First-principles data

InRh₂Y₅ (I4/mcm) was studied in r²SCAN, where its ρλ product along the least favorable axis equals 28.3 ×10⁻¹⁶ Ω m² and its spin polarization of the current equals -13 %.
IrLi₃O₄ (C2/m) was studied in r²SCAN, where its calculated Eg equals 1.00 eV.
Within r²SCAN, Mo₄W₄V (Fmmm) is found to have a shortest V–Mo distance of 2.71 angstrom and a W–W nearest-neighbor distance of 2.71 angstrom.
RbSbB₂O₆ (Cc) was studied in r²SCAN, where its first-order pressure coefficient of the electronic gap equals 126 meV/GPa, its calculated band gap volume deformation potential equals -7.83 eV and its incompressibility K equals 62.2 GPa.
Within r2SCAN+rVV10, ordered Cs₀.₅Rb₀.₁₂₅K₀.₃₇₅Cl (R3̄m) is found to have an energy separation ΔE to the next valence band of 0.00 eV.
Within r²SCAN, Sn₄MnNb (P6₂22) is found to have a ρλ product along the least favorable axis of 44.6 ×10⁻¹⁶ Ω m² and a spin polarization of the current of -2 %.
HfFr₄Se₄ (I4̄2m) was studied in r2SCAN+rVV10, where its atomic volume equals 43.7 A^3/atom.
Within r²SCAN, AuLaGe₃ (I4mm) is found to have an absorption cross section per particle volume (C_abs/V) for a small sphere immersed in water, 400 to 700 nm of 11 μm²/μm³ and an absorption cross section per particle volume (C_abs/V) for a small sphere immersed in water, 700 to 1350 nm of 3.2 μm²/μm³.
ordered Ta₀.₇₅Nb₀.₂₅Mn₂ (P3m1) was studied in r²SCAN, where its largest magnetic moment from the spin density integrated over an atomic sphere equals 2.83 Bohr magnetons.
Within r2SCAN+U, ZnW2O6 (Cc) is found to have a mean atoms-in-molecules (AIM) basin volume for Zn of 9.3 Å^3, a mean atoms-in-molecules (AIM) basin volume for W of 9.8 Å^3 and a mean atoms-in-molecules (AIM) basin volume for O of 12.9 Å^3.
Within r2SCAN+rVV10, AmFrS₂ (R3̄m) is found to have a reflectance dip wavelength of 400 nm and a reflectance at the dip minimum of 17 %.
Within r²SCAN, SnAl₅La₅ (P6̄m2) is found to have an unscreened free-carrier plasma energy ħω_p of 2.10 eV, a lowest bare plasma energy over all polarisations of 2.01 eV, a lowest plasmon frequency of 12.48 eV, a solar absorptance of an opaque sample of 42 %, a visible light transmittance of a 10 nm film of 20 % and a bandwidth of hyperbolic dispersion of 0.00 eV.